Simulation summary

Task: estimate the r2SCAN result for a Si vacancy near the SiO2/4H-SiC(1-100) interface (5.6 Å past interface 2 into 4H-SiC, position bonded to 4 carbon atoms) (remark: one site in one model; the defect moves or rebonds away from this site; the same calculation in HSE06 missed its lab check).
Answer: E(+2/+1) − EV in terms of the 4H-SiC valence band edge 0.90 eV and E(+1/-1) − EV in terms of the 4H-SiC valence band edge 1.43 eV